## Pt₂S₆Ta in C2/m, #12, at the lattice parameters of TaPt₂Se₆
rev-vdW-DF2 results
density of electronic states g(E) within roughly 0.2 eV on either side of the Fermi level: 0.541 states/eV per atom

## Cd₂GeO₆Si in R3, #146
MACE-MPA-0 (machine-learned potential) results
formation energy per atom: -1.85 eV per atom

## CNTaW in Cm, #8, +3% axial strain in the [010] direction
DFT (PBEsol) results
longest center-to-vertex distance in the W coordination polyhedron: 2.241 Å
mean ε_trans: -0.658 %

## Pt₅Rh₃ in I4/mmm, #139
r2SCAN meta-GGA results
density of electronic states g(E) within roughly 0.2 eV on either side of the Fermi level: 1.714 states/eV per atom